Computed values

At the r2SCAN+rVV10 + harmonic transition-state theory on rescaled r2SCAN geometries and vibrations level, migration of the oxygen interstitial in TiSi2 (Fddd) (with a the shortest axis and c the longest, in the slowest direction, along [010]) (remark: not checked against measurements; reaching this path from the most stable site may cost more) shows a log₁₀ D (D in m²/s) at 100 °C of -14.3, a log₁₀ D (D in m²/s) at 400 °C of -11.0, a log₁₀ D (D in m²/s) at 800 °C of -9.4, a diffusion activation energy Q (from the slope of the Arrhenius plot at 400 °C) of 0.55 eV and a log10 of the diffusion pre-exponential factor D0 (m²/s) at 400 °C of -6.9.
At the r2SCAN+rVV10 + harmonic transition-state theory on rescaled r2SCAN geometries and vibrations level, migration of the fluorine interstitial in TaSi2 (P6_222) (in the fastest direction, nearly isotropic) (remark: not checked against measurements; most of the impurity would be trapped at vacancies, so a measured diffusivity would be lower) shows a log₁₀ D (D in m²/s) at 100 °C of -14.4, a log₁₀ D (D in m²/s) at 400 °C of -10.9, a log₁₀ D (D in m²/s) at 800 °C of -9.3, a diffusion activation energy Q (from the slope of the Arrhenius plot at 400 °C) of 0.56 eV and a log10 of the diffusion pre-exponential factor D0 (m²/s) at 400 °C of -6.7.
According to r2SCAN+rVV10 + harmonic transition-state theory on rescaled r2SCAN geometries and vibrations, B migration by the interstitial mechanism in Al (Fm-3m) (remark: the same calculation in r2SCAN missed its lab check on diffusivities) has a log₁₀ D (D in m²/s) at 100 °C of -19.8, a log₁₀ D (D in m²/s) at 400 °C of -13.5, a log₁₀ D (D in m²/s) at 800 °C of -10.5, a diffusion activation energy Q (from the slope of the Arrhenius plot at 400 °C) of 1.06 eV and a log10 of the diffusion pre-exponential factor D0 (m²/s) at 400 °C of -5.6.
According to r2SCAN+rVV10 + harmonic transition-state theory on rescaled r2SCAN geometries and vibrations, O migration by the interstitial mechanism in TiAl3 (I4/mmm) (in the fastest direction, nearly isotropic) (remark: not checked against measurements) has a log₁₀ D (D in m²/s) at 100 °C of -11.2, a log₁₀ D (D in m²/s) at 400 °C of -9.3, a log₁₀ D (D in m²/s) at 800 °C of -8.2, a diffusion activation energy Q (from the slope of the Arrhenius plot at 400 °C) of 0.35 eV and a log10 of the diffusion pre-exponential factor D0 (m²/s) at 400 °C of -6.6.
At the PBEsol + harmonic transition-state theory on rescaled r2SCAN geometries and vibrations level, migration of the iodine interstitial in W (Im-3m) (remark: not checked against measurements; the small cell strains the interstitial, raising its energy; the small cell strains the saddle, raising its energy; most of the impurity would be trapped at vacancies, so a measured diffusivity would be lower) shows a log₁₀ D (D in m²/s) at 100 °C of -13.0, a log₁₀ D (D in m²/s) at 400 °C of -10.5, a log₁₀ D (D in m²/s) at 800 °C of -9.4, a diffusion activation energy Q (from the slope of the Arrhenius plot at 400 °C) of 0.41 eV and a log10 of the diffusion pre-exponential factor D0 (m²/s) at 400 °C of -7.4.
At the PBEsol + harmonic transition-state theory on rescaled r2SCAN geometries and vibrations level, P migration by the interstitial mechanism in NiSi (Pnma) (at rest P takes a site of Ni and pushes that atom out, in the fastest direction, along [010]) (remark: not checked against measurements; one saddle of the network is mostly a move of host atoms, with an assumed prefactor; most of the impurity would be trapped at vacancies, so a measured diffusivity would be lower; reaching this path from the most stable site may cost more) shows a log₁₀ D (D in m²/s) at 100 °C of -25.8, a log₁₀ D (D in m²/s) at 400 °C of -17.4, a log₁₀ D (D in m²/s) at 800 °C of -13.5, a diffusion activation energy Q (from the slope of the Arrhenius plot at 400 °C) of 1.40 eV and a log10 of the diffusion pre-exponential factor D0 (m²/s) at 400 °C of -6.9.
According to PBEsol + harmonic transition-state theory on rescaled r2SCAN geometries and vibrations, an extra Cl atom in amorphous MoN (mean over cells, no tunneling) (remark: not checked against measurements; a site's energy may be too low, if the glass itself settled; a most stable site has a host atom moved to another place, and a lower one may have been missed; mostly host atoms move at a saddle, so the prefactor is poor; the glass itself settled at a site, which makes this unsure; leaves out a cell with no converged saddle; for H in metallic glasses such barriers are mostly above the measured ones; a learned potential made the glass; may be off by several orders of magnitude) has a log₁₀(D/m² s⁻¹) at 25 °C of -83.0, a log₁₀(D/m² s⁻¹) at 100 °C of -67.8 and a log₁₀(D/m² s⁻¹) at 400 °C of -41.0.
At the r2SCAN + harmonic transition-state theory level, an additional C atom in a-WSi2 (mean over cells, no tunneling) (remark: not checked against measurements; a cell of the glass isn't fully settled; for H in metallic glasses such barriers are mostly above the measured ones; a learned potential made the glass; may be off by several orders of magnitude) shows a log₁₀(D/m² s⁻¹) at 25 °C of -42.1, a log₁₀(D/m² s⁻¹) at 100 °C of -35.0 and a log₁₀(D/m² s⁻¹) at 400 °C of -22.3.
At the RPBE + harmonic transition-state theory on rescaled r2SCAN geometries and vibrations level, B migration by the interstitial mechanism in Ti2AlC (P63/mmc) (in the fastest direction, within the (001) plane) (remark: not checked against measurements) shows a log₁₀ D (D in m²/s) at 100 °C of -19.3, a log₁₀ D (D in m²/s) at 400 °C of -13.4, a log₁₀ D (D in m²/s) at 800 °C of -10.7, a diffusion activation energy Q (from the slope of the Arrhenius plot at 400 °C) of 0.98 eV and a log10 of the diffusion pre-exponential factor D0 (m²/s) at 400 °C of -6.1.
According to r2SCAN+rVV10 + harmonic transition-state theory on rescaled r2SCAN geometries and vibrations, migration of the hydrogen interstitial in ZrB2 (P6/mmm) (no tunneling, in the fastest direction, within the (001) plane) (remark: not checked against measurements) has a log₁₀ D (D in m²/s) at 100 °C of -13.2, a log₁₀ D (D in m²/s) at 400 °C of -10.3, a log₁₀ D (D in m²/s) at 800 °C of -8.8, a diffusion activation energy Q (from the slope of the Arrhenius plot at 400 °C) of 0.50 eV and a log10 of the diffusion pre-exponential factor D0 (m²/s) at 400 °C of -6.5.
At the r2SCAN + harmonic transition-state theory level, migration of the oxygen interstitial in TiB2 (P6/mmm) (in the slowest direction, along [001]) (remark: not checked against measurements; most of the impurity would be trapped at vacancies, so a measured diffusivity would be lower) shows a log₁₀ D (D in m²/s) at 100 °C of -19.7, a log₁₀ D (D in m²/s) at 400 °C of -13.4, a log₁₀ D (D in m²/s) at 800 °C of -10.5, a diffusion activation energy Q (from the slope of the Arrhenius plot at 400 °C) of 1.04 eV and a log10 of the diffusion pre-exponential factor D0 (m²/s) at 400 °C of -5.6.
At the RPBE + harmonic transition-state theory on rescaled r2SCAN geometries and vibrations level, migration of the boron interstitial in TaC (Fm-3m) (remark: not checked against measurements; most of the impurity would be trapped at vacancies, so a measured diffusivity would be lower) shows a log₁₀ D (D in m²/s) at 100 °C of -24.7, a log₁₀ D (D in m²/s) at 400 °C of -16.7, a log₁₀ D (D in m²/s) at 800 °C of -13.1, a diffusion activation energy Q (from the slope of the Arrhenius plot at 400 °C) of 1.32 eV and a log10 of the diffusion pre-exponential factor D0 (m²/s) at 400 °C of -6.9.
According to RPBE + harmonic transition-state theory on rescaled r2SCAN geometries and vibrations, Cl migration by the interstitial mechanism in RuAl (Pm-3m) (remark: not checked against measurements; the small cell strains the saddle, raising its energy; most of the impurity would be trapped at vacancies, so a measured diffusivity would be lower) has a log₁₀ D (D in m²/s) at 100 °C of -22.5, a log₁₀ D (D in m²/s) at 400 °C of -15.3, a log₁₀ D (D in m²/s) at 800 °C of -11.9, a diffusion activation energy Q (from the slope of the Arrhenius plot at 400 °C) of 1.21 eV and a log10 of the diffusion pre-exponential factor D0 (m²/s) at 400 °C of -6.3.
According to RPBE + harmonic transition-state theory on rescaled r2SCAN geometries and vibrations, an additional H atom in a-WSi2 (mean over cells, no tunneling) (remark: not checked against measurements; a cell of the glass isn't fully settled; the chain of hops may not join up in DFT; for H in metallic glasses such barriers are mostly above the measured ones; a learned potential made the glass; may be off by several orders of magnitude) has a log₁₀(D/m² s⁻¹) at 25 °C of -23.0, a log₁₀(D/m² s⁻¹) at 100 °C of -19.7 and a log₁₀(D/m² s⁻¹) at 400 °C of -13.8.
According to PBEsol + harmonic transition-state theory on rescaled r2SCAN geometries and vibrations, migration of the carbon interstitial in Cu (Fm-3m) (remark: the same calculation in r2SCAN missed its lab check on diffusivities) has a log₁₀ D (D in m²/s) at 100 °C of -21.8, a log₁₀ D (D in m²/s) at 400 °C of -14.6, a log₁₀ D (D in m²/s) at 800 °C of -11.2, a diffusion activation energy Q (from the slope of the Arrhenius plot at 400 °C) of 1.20 eV and a log10 of the diffusion pre-exponential factor D0 (m²/s) at 400 °C of -5.6.
At the RPBE + harmonic transition-state theory on rescaled r2SCAN geometries and vibrations level, H migration by the interstitial mechanism in ZrSi2 (Cmcm) (no tunneling, in the slowest direction, along [010]) (remark: not checked against measurements; most of the impurity would be trapped at vacancies, so a measured diffusivity would be lower) shows a log₁₀ D (D in m²/s) at 100 °C of -13.4, a log₁₀ D (D in m²/s) at 400 °C of -10.0, a log₁₀ D (D in m²/s) at 800 °C of -8.4, a diffusion activation energy Q (from the slope of the Arrhenius plot at 400 °C) of 0.56 eV and a log10 of the diffusion pre-exponential factor D0 (m²/s) at 400 °C of -5.8.
At the r2SCAN + harmonic transition-state theory level, migration of the chlorine interstitial in Ru (P6_3/mmc) (in the slowest direction, nearly isotropic) (remark: not checked against measurements; the small cell strains the interstitial, raising its energy; the small cell strains the saddle, raising its energy; most of the impurity would be trapped at vacancies, so a measured diffusivity would be lower) shows a log₁₀ D (D in m²/s) at 100 °C of -18.4, a log₁₀ D (D in m²/s) at 400 °C of -13.1, a log₁₀ D (D in m²/s) at 800 °C of -10.6, a diffusion activation energy Q (from the slope of the Arrhenius plot at 400 °C) of 0.87 eV and a log10 of the diffusion pre-exponential factor D0 (m²/s) at 400 °C of -6.5.
At the r2SCAN + harmonic transition-state theory level, migration of the sulfur interstitial in Al2Cu (I4/mcm) (in the fastest direction, along [001]) (remark: not checked against measurements; most of the impurity would be trapped at vacancies, so a measured diffusivity would be lower) shows a log₁₀ D (D in m²/s) at 100 °C of -23.0, a log₁₀ D (D in m²/s) at 400 °C of -15.4, a log₁₀ D (D in m²/s) at 800 °C of -11.8, a diffusion activation energy Q (from the slope of the Arrhenius plot at 400 °C) of 1.27 eV and a log10 of the diffusion pre-exponential factor D0 (m²/s) at 400 °C of -5.9.
According to RPBE + harmonic transition-state theory on rescaled r2SCAN geometries and vibrations, an extra H atom in amorphous Ta4N5 (mean over cells, no tunneling) (remark: not checked against measurements; for H in metallic glasses such barriers are mostly above the measured ones; a learned potential made the glass; may be off by several orders of magnitude) has a log₁₀(D/m² s⁻¹) at 25 °C of -34.1, a log₁₀(D/m² s⁻¹) at 100 °C of -28.6 and a log₁₀(D/m² s⁻¹) at 400 °C of -18.6.
At the RPBE + harmonic transition-state theory on rescaled r2SCAN geometries and vibrations level, migration of the hydrogen interstitial in NbN (P-6m2) (no tunneling, in the slowest direction, within the (001) plane) (remark: not checked against measurements) shows a log₁₀ D (D in m²/s) at 100 °C of -34.1, a log₁₀ D (D in m²/s) at 400 °C of -21.4, a log₁₀ D (D in m²/s) at 800 °C of -15.4, a diffusion activation energy Q (from the slope of the Arrhenius plot at 400 °C) of 2.12 eV and a log10 of the diffusion pre-exponential factor D0 (m²/s) at 400 °C of -5.5.
According to r2SCAN + harmonic transition-state theory, migration of the nitrogen interstitial in IrSi (Pnma) (in the slowest direction, along [100]) (remark: not checked against measurements; reaching this path from the most stable site may cost more) has a log₁₀ D (D in m²/s) at 100 °C of -27.0, a log₁₀ D (D in m²/s) at 400 °C of -17.6, a log₁₀ D (D in m²/s) at 800 °C of -13.2, a diffusion activation energy Q (from the slope of the Arrhenius plot at 400 °C) of 1.56 eV and a log10 of the diffusion pre-exponential factor D0 (m²/s) at 400 °C of -5.9.
At the RPBE + harmonic transition-state theory on rescaled r2SCAN geometries and vibrations level, migration of the nitrogen interstitial in Hf (P6_3/mmc) (in the fastest direction, nearly isotropic) (remark: the same calculation in r2SCAN missed its lab check on diffusivities) shows a log₁₀ D (D in m²/s) at 100 °C of -39.6, a log₁₀ D (D in m²/s) at 400 °C of -24.7, a log₁₀ D (D in m²/s) at 800 °C of -17.7, a diffusion activation energy Q (from the slope of the Arrhenius plot at 400 °C) of 2.49 eV and a log10 of the diffusion pre-exponential factor D0 (m²/s) at 400 °C of -6.0.
At the RPBE + harmonic transition-state theory on rescaled r2SCAN geometries and vibrations level, migration of the carbon interstitial in Ni3Si (Pm-3m) (remark: not checked against measurements) shows a log₁₀ D (D in m²/s) at 100 °C of -30.9, a log₁₀ D (D in m²/s) at 400 °C of -19.3, a log₁₀ D (D in m²/s) at 800 °C of -13.8, a diffusion activation energy Q (from the slope of the Arrhenius plot at 400 °C) of 1.94 eV and a log10 of the diffusion pre-exponential factor D0 (m²/s) at 400 °C of -4.8.
According to PBEsol + harmonic transition-state theory on rescaled r2SCAN geometries and vibrations, O migration by the interstitial mechanism in TiAlN2 (I41/amd) (at rest O takes a site of N and pushes that atom out, in the slowest direction, along [001]) (remark: not checked against measurements; most of the impurity would be trapped at vacancies, so a measured diffusivity would be lower) has a log₁₀ D (D in m²/s) at 100 °C of -40.2, a log₁₀ D (D in m²/s) at 400 °C of -25.4, a log₁₀ D (D in m²/s) at 800 °C of -18.5, a diffusion activation energy Q (from the slope of the Arrhenius plot at 400 °C) of 2.46 eV and a log10 of the diffusion pre-exponential factor D0 (m²/s) at 400 °C of -6.9.
At the RPBE + harmonic transition-state theory on rescaled r2SCAN geometries and vibrations level, an additional H atom in a-Ru50Ta50 (mean over cells, no tunneling) (remark: the same calculation in r2SCAN missed its lab check on diffusion barriers; for H in metallic glasses such barriers are mostly above the measured ones; a learned potential made the glass; may be off by several orders of magnitude) shows a log₁₀(D/m² s⁻¹) at 25 °C of -15.2, a log₁₀(D/m² s⁻¹) at 100 °C of -13.4 and a log₁₀(D/m² s⁻¹) at 400 °C of -10.3.
At the RPBE + harmonic transition-state theory on rescaled r2SCAN geometries and vibrations level, H migration by the interstitial mechanism in WC (P-6m2) (no tunneling, in the slowest direction, within the (001) plane) (remark: not checked against measurements) shows a log₁₀ D (D in m²/s) at 100 °C of -24.4, a log₁₀ D (D in m²/s) at 400 °C of -16.1, a log₁₀ D (D in m²/s) at 800 °C of -12.3, a diffusion activation energy Q (from the slope of the Arrhenius plot at 400 °C) of 1.37 eV and a log10 of the diffusion pre-exponential factor D0 (m²/s) at 400 °C of -5.8.
According to PBEsol + harmonic transition-state theory on rescaled r2SCAN geometries and vibrations, migration of the helium interstitial in Ir (Fm-3m) (remark: not checked against measurements; most of the impurity would be trapped at vacancies, so a measured diffusivity would be lower) has a log₁₀ D (D in m²/s) at 100 °C of -9.8, a log₁₀ D (D in m²/s) at 400 °C of -8.7, a log₁₀ D (D in m²/s) at 800 °C of -8.3, a diffusion activation energy Q (from the slope of the Arrhenius plot at 400 °C) of 0.17 eV and a log10 of the diffusion pre-exponential factor D0 (m²/s) at 400 °C of -7.4.
At the RPBE + harmonic transition-state theory on rescaled r2SCAN geometries and vibrations level, migration of the sulfur interstitial in AlTi (P4/mmm) (in the slowest direction, within the (001) plane) (remark: not checked against measurements; run without spin, though r2SCAN would give the crystal moments; most of the impurity would be trapped at vacancies, so a measured diffusivity would be lower) shows a log₁₀ D (D in m²/s) at 100 °C of -29.9, a log₁₀ D (D in m²/s) at 400 °C of -19.1, a log₁₀ D (D in m²/s) at 800 °C of -14.0, a diffusion activation energy Q (from the slope of the Arrhenius plot at 400 °C) of 1.81 eV and a log10 of the diffusion pre-exponential factor D0 (m²/s) at 400 °C of -5.5.
According to RPBE + harmonic transition-state theory on rescaled r2SCAN geometries and vibrations, an additional O atom in a-W4N (mean over cells, no tunneling) (remark: not checked against measurements; the glass itself settled at a site, which makes this unsure; a most stable site has a host atom moved to another place, and a lower one may have been missed; for H in metallic glasses such barriers are mostly above the measured ones; a learned potential made the glass; may be off by several orders of magnitude) has a log₁₀(D/m² s⁻¹) at 25 °C of -41.0, a log₁₀(D/m² s⁻¹) at 100 °C of -34.1 and a log₁₀(D/m² s⁻¹) at 400 °C of -21.8.
At the RPBE + harmonic transition-state theory on rescaled r2SCAN geometries and vibrations level, migration of the hydrogen interstitial in Pt (Fm-3m) (no tunneling) (remark: the same calculation in r2SCAN missed its lab check on activation energies; run without spin, though r2SCAN would give the crystal moments; rough, as the barrier is comparable to kT) shows a log₁₀ D (D in m²/s) at 100 °C of -8.1, a log₁₀ D (D in m²/s) at 400 °C of -7.6, a log₁₀ D (D in m²/s) at 800 °C of -7.4, a diffusion activation energy Q (from the slope of the Arrhenius plot at 400 °C) of 0.07 eV and a log10 of the diffusion pre-exponential factor D0 (m²/s) at 400 °C of -7.1.
According to PBEsol + harmonic transition-state theory on rescaled r2SCAN geometries and vibrations, migration of the chlorine interstitial in Ta2N (P-31m) (at rest Cl takes a site of N and pushes that atom out, in the fastest direction, within the (001) plane) (remark: not checked against measurements; the lowest interstitial has a host atom off its site, which may take a high barrier to reach; the small cell strains the saddle, raising its energy; most of the impurity would be trapped at vacancies, so a measured diffusivity would be lower; reaching this path from the most stable site may cost more) has a log₁₀ D (D in m²/s) at 100 °C of -16.7, a log₁₀ D (D in m²/s) at 400 °C of -12.3, a log₁₀ D (D in m²/s) at 800 °C of -10.3, a diffusion activation energy Q (from the slope of the Arrhenius plot at 400 °C) of 0.73 eV and a log10 of the diffusion pre-exponential factor D0 (m²/s) at 400 °C of -6.9.
At the RPBE + harmonic transition-state theory on rescaled r2SCAN geometries and vibrations level, migration of the hydrogen interstitial in RuO2 (P4_2/mnm) (no tunneling, in the slowest direction, within the (001) plane) (remark: not checked against measurements; run without spin, though r2SCAN would give the crystal moments) shows a log₁₀ D (D in m²/s) at 100 °C of -22.1, a log₁₀ D (D in m²/s) at 400 °C of -14.9, a log₁₀ D (D in m²/s) at 800 °C of -11.6, a diffusion activation energy Q (from the slope of the Arrhenius plot at 400 °C) of 1.19 eV and a log10 of the diffusion pre-exponential factor D0 (m²/s) at 400 °C of -6.0.